1. beta-silicon nitride, complex formed by an oxygen-on-nitrogen substitution and a phosphorus-on-silicon substitution, charge +1, spin 1/2, on the N site with 3 Si at a mean 1.73 Å, about Cs symmetry, nucleus: N with 1 P at 1.65 Å and 2 Si at 1.78 Å, 1.65 Å from the atom with the most spin: HSE06 hybrid DFT (remark: this charge is never the stable one) nitrogen-14 hyperfine interaction tensor eigenvalue closest to zero -0.14 MHz, ¹⁴N A-tensor eigenvalue of intermediate magnitude -0.31 MHz, largest-magnitude principal component of the nitrogen-14 hyperfine interaction 23.1 MHz, core contribution to A_iso(¹⁴N) -7.59 MHz